rhombohedral AuMg$_5$ (R32), (10$\bar{1}$0) face, 7.7 Å slab by DFT (LDA) => electronic density of states near the Fermi level (within about 0.2 eV) 0.487 states/eV per atom
trigonal Ti$_3$GaBe$_2$ (P$\bar{3}$m1), (10$\bar{1}$0) face, 11.0 Å slab by DFT (PBEsol) => electronic density of states near the Fermi level (within about 0.2 eV) 1.055 states/eV per atom
CoFe$_3$, slab cut parallel to the (010) plane, ≈8-Å-thick layer, film plane {110} in the underlying cubic frame, outermost Co exchanged for Pd by DFT (PBE) => electronic density of states near the Fermi level (within about 0.2 eV) 0.934 states/eV per atom, DOS spin polarization near E$_F$ -44.91 %, highest spin moment of any atom 2.763 Bohr magnetons
LuGa3, (111) film, about 10 Å thick by LDA (VWN) (remark: doubtful) => electronic density of states near the Fermi level (within about 0.2 eV) 0.457 states/eV per atom
monoclinic TaZrN$_2$ (C2/m) by DFT (r2SCAN) => electronic density of states near the Fermi level (within about 0.2 eV) 0.305 states/eV per atom
orthorhombic VTiHfN$_3$ (Imm2), (010) face, 6.5 Å slab by DFT (r2SCAN) => electronic density of states near the Fermi level (within about 0.2 eV) 0.452 states/eV per atom, DOS spin polarization near E$_F$ 30.71 %
Al (Fm-3m), (001) surface, 6.0 Å film by DFT (PBEsol) (remark: doubtful) => electronic density of states near the Fermi level (within about 0.2 eV) 0.377 states/eV per atom
Pt$_3$Sc$_2$Si$_2$, slab cut parallel to the (010) plane, roughly 9 Å in thickness, outermost Sc sites occupied by Hf by DFT (PBEsol) => electronic density of states near the Fermi level (within about 0.2 eV) 0.398 states/eV per atom